Compound; Symmetry; Case; Theory; Remark; Minimum anti-site pair energy [eV]
Co₅Sc₆; Immm, #71; -; DFT (r2SCAN); -; 2.66
Ag₂Mg₉Sr; I4₁/amd, #141; -; DFT (r2SCAN); -; 0.34
Fe₇Ni₂; P3̄m1, #164; -; DFT (r2SCAN); -; -0.05
B₂CaRu₂; I4/mmm, #139; -; DFT (r2SCAN); another defect is cheaper; 4.21
PbTe₄Y₂; C2/m, #12; elements: metals; r²SCAN+rVV10; -; 0.17
N₂Sc₃Tl; P6₃/mmc, #194; -; DFT (r2SCAN); -; 4.91
zinc-blende gallium antimonide; F4̄3m, #216; -; DFT (r2SCAN); -; 1.39
AlCuNi₆; Fm3̄m, #225; elements: metals; DFT (r2SCAN); -; -0.27
Ag₂MgSe₄Sn; I4̄, #82; -; DFT (r2SCAN); -; 0.28
defect chalcopyrite Al₂CdTe₄; -; elements: metals; DFT (r2SCAN); -; 0.48
MoSi₄V; P2, #3; -; DFT (r2SCAN); -; -0.08
alpha-zirconium monosilicide; Pnma, #62; -; DFT (r2SCAN); -; 5.68